Formula, Symmetry, Case, Theory, Remark, Largest atomic spin magnetic moment [Bohr magnetons], experiment
cubic iron(II) chromite, No. 227, -, HSE03, -, 3.254, -
orthorhombic Cu3BiSe2O8Cl, No. 59, -, SCAN, -, 0.685, -
rhombohedral chromium silicon telluride, No. 148, "freestanding sheet, 2-layer-thick film", r2SCAN+rVV10, -, 3.319, -
orthorhombic MgMn3F8, No. 71, -, PBEsol, -, 4.189, -
Ni4TiGeO8, F-43m, -, r2SCAN+rVV10, not the ground state, 1.627, -
rhombohedral SbFeO3, No. 160, -, SCAN, -, 3.990, -
cubic iron, No. 225, -, PBE, doubtful, 1.054, "Fe (fcc, Fm-3m): ordered moment = 0.7 μB (for Fe, metastable fcc phase)"
monoclinic nickel thiophosphate, No. 12, "freestanding sheet, 2-layer-thick film", r2SCAN+rVV10, not the ground state, 1.371, -
MnCl3, P3212, "sheet, 2 layers", r2SCAN+rVV10, not the ground state, 3.601, -
orthorhombic perovskite calcium manganate, -, "(100)-oriented surface, 8.0 Å thick", r2SCAN, not the ground state, 2.852, -
HfZrSe4, -, "Vac(Zr)^{×} in a sheet, 24-atom simulation cell", r2SCAN, -, 0.283, -
GdCl3, P63/m, -, revPBE, -, 6.943, -
Fe3Co2, Fmmm, -, PBEsol, -, 2.484, -
4H-cadmium(II) iodide, -, "S(I) (site 1 of 2), site fraction 1/16", PBE+D3, -, 0.423, -
monoclinic CrPSe4, No. 12, -, HSE06, -, 3.170, -
palladium, -, "Co(Pd), site fraction 1/27", PBEsol, -, 2.214, -